DFT results

With optB88-vdW//r²SCAN+rVV10, we obtain for the reaction OH* + MeSH → SMe* + H2O (MeSH = methanethiol) on a-SiO2 slab with 4.1 surface OH per nm² (1.45 nm² cell) (remark: r2SCAN+rVV10 missed its lab check on barriers; one patch of a glass that a learned potential made; the adsorbed and transition states count from slightly different forms of the surface; the reference surface relaxed to a lower form; the slab has a lower form) a barrier height measured from the adsorbed state of 1.85 eV.